First-principles data

| formula | space group | method | lowest zone-centre optic mode frequency (negative when imaginary) [cm^-1] |
|---|---|---|---|
| MoZnAl2 | I-4m2 | SevenNet-0 (machine-learned potential) | 100.1 |